According to HSE06 on r2SCAN geometries, an In atom (bonded to 5 O; 2.87 Å from the defect) at an O vacancy (charge +2; the missing O was bonded to 2 In and 1 Zn; nearest metals Zn at 2.8 Å, In at 2.9 Å, Zn at 3.2 Å, In at 3.3 Å and Ga at 3.6 Å) in amorphous InGaZnO4 of low density (5.53 g/cm³) (remark: such values missed their lab check, which had only other elements; a learned potential made the glass) has a QCC C_Q for In-115 of 385 MHz.